1. Ba2HfSe4 [#11]: DFT (PBEsol) volume 32.0 Å3/atom
2. MgCd3Se4 [#12]: PET-MAD-S 1.6 (machine-learned potential) formation energy from the elements -0.85 eV atom⁻¹
3. In5N2P2Sb [#160], under 3 GPa pressure: r2SCAN meta-GGA volume 22.1 Å3/atom
4. Mn2B3 [#194]: HSE06 hybrid DFT lowest optical-branch frequency at the BZ center (negative for an imaginary mode) 166.5 cm⁻¹
5. NiCo6Al [P4/mmm]: DFT (PBEsol) lowest optical-branch frequency at the BZ center (negative for an imaginary mode) 143.8 cm⁻¹
6. K2MnGeF6 [#148], +1% equibiaxial strain in (0001): DFT (PBEsol) volume 15.5 Å3/atom
7. TiVS2 [P312]: SCAN (remark: doubtful: it includes the strain energy of another functional's geometry) energy per atom referenced to the P-31m atomic arrangement -3.264 meV/atom
8. PdTeI2 [P21/m], +0.75% shear strain between [100] and [010]: rev-vdW-DF2 (remark: doubtful: this method may have relaxed the cell to another structure than the given one) density of electronic states g(E) within roughly 0.2 eV on either side of the Fermi level 0.110 states/eV per atom
9. Hf3Ni2Si3Ge [#8]: HSE06 hybrid DFT density of electronic states g(E) within roughly 0.2 eV on either side of the Fermi level 0.237 states/eV per atom
10. Nb3Cu4 [#139]: r2SCAN meta-GGA volume 14.6 Å3/atom
11. LaAlSe2 [Cm]: PBE0 calculated E_gap 1.39 eV
12. Ti2Ta2AgCu5 [#99]: WC density of electronic states g(E) within roughly 0.2 eV on either side of the Fermi level 0.718 states/eV per atom, near-EF spin polarization -1.25 %, highest spin magnetic moment among all atomic sites 0.226 μ_B